Crystal; System; Method; Remark; Result
Si(001)-2×1 surface with a single subsurface Ge atom beneath the reactive site, otherwise clean; "reaction SiH3* → SiH2* + H* (decomposition of an adsorbed fragment; the group's H moves to a surface Si atom that is three or more bonds from its site) at the two atoms of one dimer (Si-SiH3 and Si-H), in-plane supercell area 2.36 nm²"; r2SCAN+rVV10; a bare dimer is flat rather than buckled in some state; ΔZPE of reaction -0.04 eV
amorphous Ta₂O₅ with a surface OH concentration of 4.7 per nm²; "reaction O-H* + O-Hf(NEtMe)3* → (O)2Hf(NEtMe)2* + HNEtMe (later ligand exchange; following O-H* + Hf(NEtMe)4 → O-Hf(NEtMe)3* + HNEtMe; the grafted Hf is bonded to one O and one OH of the surface), in-plane supercell area 1.27 nm²"; r2SCAN+rVV10; "may be largely strain; one patch of a glass that a learned potential made"; ZPE(separated products) − ZPE(initial state) 0.04 eV
W(110) clean surface; "reaction Cl* + SiH3* → SiH3Cl (ligand's removal by a reducing agent's fragment; following SiH3Cl → SiH3* + Cl*; the grafted Si is bonded to three W of the surface), in-plane supercell area 1.13 nm²"; r2SCAN+rVV10; -; ZPE(separated products) − ZPE(initial state) 0.03 eV
β-Si₃N₄(0001) surface terminated with 6.0 F and 6.0 NH per nm²; "etch step (*N)2SiF2 + Cl(g) → (*N)SiClF2 + *N• (Cl• breaking the Si-N back bond, from the Si side; once the site has reacted with 1 HF; the site also has a dative bond to *NH2), 1.50 nm² slab cell"; r2SCAN+rVV10; "other bonds change too; without the halogen atom's spin-orbit coupling"; ΔZPE of reaction (separated reactants → product) -0.04 eV
hydroxylated bixbyite In₂O₃(111) with 3.4 bridging OH/nm²; reaction OH* + HCOOH → O2CH* + H2O (surface group's replacement), in-plane supercell area 1.78 nm²; r2SCAN+rVV10; the product isn't quite the equation's; ΔZPE of reaction (separated reactants → separated products) -0.04 eV
non-crystalline Hf₂Si₂O₅N₂; reaction Hf-O + HBr → Hf-Br + H-O of one molecule with one Hf-O bond, one scissile bond of 2.01 Å, selected for a low-energy TS, Hf under attack linked to 5 O and 1 N, leaving-group O linked to 1 Si and 2 Hf at 94° and 162° to the scissile bond; r2SCAN+rVV10; "a learned potential made the glass; other bonds change too; the molecule falls apart with no barrier"; ZPE correction to ΔE_rxn (relative to the separated gas molecule and glass) 0.17 eV
non-crystalline WO₃; reaction W-O + HBr → W-Br + H-O of one molecule with one W-O bond, local geometry of one site selected for a low transition state: W–O 2.02 Å, W–O–W 145°, 5 O nearest neighbours at the attacked W, 2 W at the leaving O; r2SCAN+rVV10; "a learned potential made the glass; other bonds change too; its cells are open ones, with large voids; the molecule splits at another bond first; the attacked bond doesn't fully break"; ZPE correction to ΔE_rxn (relative to the separated gas molecule and glass) 0.15 eV
non-crystalline TeO₂; reaction Te-O + NH3 → Te-NH2 + H-O of one molecule with one Te-O bond, attack at the Te of one TeO4 unit, 1.99 Å bond taken as typical, leaving O shared by 2 Te with a bridging angle of 126°; r2SCAN+rVV10; "a learned potential made the glass; other bonds change too"; ZPE correction to ΔE_rxn (relative to the separated gas molecule and glass) 0.11 eV
bare Ge(100), with buckled dimers (p(2×2)); reaction AlMe3 → AlMe2* + Me* (dissociative adsorption), 1.28 nm² cell; r2SCAN+rVV10; -; ΔZPE of reaction (separated reactants → product) 0.09 eV
LiF (100); ligand transfer F* + Zn(acac)2 → acac* + ZnF(acac), which hands acac to a top Li atom (originally bonded to 5 F), 1.18 nm² slab cell; r2SCAN+rVV10; the ligand ends on another atom; ΔZPE of reaction (separated reactants → separated products) -0.02 eV
SiO₂(101) (α-cristobalite, 4.9 single silanols/nm²); "reaction O-AlMe(OiPr)* + OH → O-AlMe(OCMe2)* + H2O (hydrogen abstraction by a radical; following O-H* + AlMe2(OiPr) → O-AlMe(OiPr)* + CH4; the grafted Al is bonded to one O and one OH of the surface), A_cell = 1.63 nm²"; r2SCAN+rVV10; -; ΔZPE (separated reactants → separated products) -0.04 eV